crystal  symmetry  case  functional  result  experiment
AgSrAs  P6_3/mmc  -  HSE06 hybrid DFT  calculated VBM–CBM gap 0.43 eV  -
LaKGeSe4  P2_1  -  r²SCAN+rVV10  V/N 29.4 A^3/atom  -
BiAgLi2  Fm-3m  -  r2SCAN meta-GGA  width of the photon-energy interval showing hyperbolic behaviour 0.00 eV; C* value in CIELAB colour space 11; L* 82; a* -7; CIELAB yellow-blue coordinate b* -8; minimum plasma energy over polarizations 4.60 eV  -
CeBa2O4  Pbam  temperature: 300  Boltzmann equation in PET-OMat, on a structure that the potential relaxed and DFT didn't  directionally averaged lattice contribution to the thermal conductivity at 300 K (MLFF + BTE) 3.45 W/mK; MLIP-BTE lattice thermal conductivity κL in the best-conducting direction at 300 K 4.33 W/mK; LTC in the most thermally resistive direction at 300 K from the phonon Boltzmann equation with MLIP force constants 2.98 W/mK; ratio of maximum to minimum directional lattice thermal conductivity at 300 K from the Boltzmann transport equation with a machine learning interatomic potential 1.45; κL,avg (300 K, isotopically pure, BTE, MLIP) 3.46 W/mK; mode-averaged relative phonon linewidth ⟨Γ/ω⟩ (MLFF + BTE, 300 K) 4.1 %  -
Zn2BaP2  P-3m1  -  r2SCAN meta-GGA  heavier-carrier mean m* 0.45 m0  -
TiCu3Te2S2  Cmm2  -  DFT (PBEsol)  relative temperature coefficient of the electron-phonon resistivity, d(ln ρ)/dT, at 300 K 0.36 % per K  -
AlAu2Sr  P6_3/mmc  -  r²SCAN+rVV10  principal EFG component Vzz at Al 2.96 10²¹ V/m²; Al quadrupolar asymmetry parameter ηQ 0.00; highest ²⁷Al NQR frequency 3.15 MHz  -
Co9Y2Li3O18  C2/m  temperature: 300  Boltzmann equation in PET-MAD, on a structure that the potential relaxed and DFT didn't  directionally averaged lattice contribution to the thermal conductivity at 300 K (MLFF + BTE) 17.01 W/mK; MLIP-BTE lattice thermal conductivity κL in the best-conducting direction at 300 K 25.68 W/mK; LTC in the most thermally resistive direction at 300 K from the phonon Boltzmann equation with MLIP force constants 5.46 W/mK; ratio of maximum to minimum directional lattice thermal conductivity at 300 K from the Boltzmann transport equation with a machine learning interatomic potential 4.70; κL,avg (300 K, isotopically pure, BTE, MLIP) 17.18 W/mK; mode-averaged relative phonon linewidth ⟨Γ/ω⟩ (MLFF + BTE, 300 K) 1.0 %  -
Sn4IrSc  I4/mcm  -  r2SCAN meta-GGA  volume-normalized absorption cross-section of a small spherical particle in water, averaged over λ = 700–1350 nm 4.7 μm² per μm³; volume-normalized absorption cross-section of a small spherical particle in water, averaged over λ = 400–700 nm 12.2 μm² per μm³  -
CuLa3Li4  P4/mmm  -  r2SCAN meta-GGA  ΔHf 0.08 eV per atom  -
TlSbO3  Fd-3m  -  r²SCAN, averaged at 300 K  ⟨mh*⟩ 2.46 m0  -
BiI2Cl  C2/m  -  r²SCAN, averaged at 300 K  ⟨mh*⟩ 1.57 m0  -
GaAgCa2  Fm-3m  -  DFT (PBE)  calculated VBM–CBM gap 0.00 eV  -
GeAsSe  C2/m  gap: HSE06, wavelength: 589, thickness: 500  r²SCAN+rVV10 with independent particles and HSE06's gap, where absorption reaches 1 per μm  threshold energy hν for an absorption coefficient of 1 per micron 1.91 eV  -
Ca2H4F13As  P4_322  -  r2SCAN meta-GGA  ΔHf -2.65 eV per atom  -
AgGaO2  Pna21  -  r2SCAN meta-GGA  ρ_calc 6.39 g/cm^3; E_hull (compound itself excluded from the hull) 89 meV/atom; crystal binding energy relative to isolated atoms 4.18 eV per atom  -
Rh6Sc2P  Fm-3m  -  r²SCAN, for the best-conducting or the mean polarisation  ħω_p of the lowest plasmon (most conductive polarisation or polarisation average) 10.48 eV  -
ZrCaF6  Cmme  -  r2SCAN meta-GGA  V/N 12.8 A^3/atom  -
Ag3K3As2  R-3m  temperature: 300  Boltzmann equation in PET-MAD, on a structure that the potential relaxed and DFT didn't  directionally averaged lattice contribution to the thermal conductivity at 300 K (MLFF + BTE) 0.65 W/mK; MLIP-BTE lattice thermal conductivity κL in the best-conducting direction at 300 K 0.68 W/mK; LTC in the most thermally resistive direction at 300 K from the phonon Boltzmann equation with MLIP force constants 0.59 W/mK; ratio of maximum to minimum directional lattice thermal conductivity at 300 K from the Boltzmann transport equation with a machine learning interatomic potential 1.15; κL,avg (300 K, isotopically pure, BTE, MLIP) 0.65 W/mK; mode-averaged relative phonon linewidth ⟨Γ/ω⟩ (MLFF + BTE, 300 K) 4.6 %  -
LuTaO4  I41/a  -  r2SCAN meta-GGA  ΔHf -3.51 eV per atom  -
CsNaZrF6  F-43m  -  DD-r²SCANH with spin-orbit coupling  DD-r2SCANH minimum direct gap minus fundamental gap 0.00 eV  -
MgLi4N2  I4_1/amd  -  HSE06 hybrid DFT  calculated VBM–CBM gap 2.39 eV  -
TlCNO  Ima2  -  HSE06 hybrid DFT  calculated minimum direct band gap 3.29 eV  -
ZnAu4Sr  P-6m2  -  r²SCAN+rVV10  width of the photon-energy interval showing hyperbolic behaviour 0.00 eV; C* value in CIELAB colour space 20; L* 85; a* 3; CIELAB yellow-blue coordinate b* 19; minimum plasma energy over polarizations 4.95 eV  -
KHgC2N2I  Cmcm  -  HSE06 hybrid DFT  calculated VBM–CBM gap 3.55 eV  -
Pa7Fe  Cmcm  -  r2SCAN meta-GGA  V/N 23.2 A^3/atom  -
Al2GaV  P4/nmm  -  r2SCAN meta-GGA  V/N 14.3 A^3/atom  -
K3TeO4F  P-43m  -  r2SCAN meta-GGA  magnetization M 0.00 Bohr magnetons per atom  -
Ga5Ni  I4/mcm  -  r2SCAN meta-GGA  shear modulus μ 53 GPa; Young's modulus E 133 GPa  -
BiTeF  R-3m  -  rev-vdW-DF2  ΔHf -1.18 eV per atom  -
åkermanite (MgCa2Si2O7)  -  -  r2SCAN meta-GGA  ρ_calc 2.97 g/cm^3; E_hull (compound itself excluded from the hull) 21 meV/atom; crystal binding energy relative to isolated atoms 6.15 eV per atom  density 2.9375 g/cm³ (melilite, 298 K, X-ray density)
Rh3YSi2  P6/mmm  -  r²SCAN+rVV10  largest principal value of ωp 7.37 eV; ratio of the largest to the intermediate principal plasma frequency 2.6  -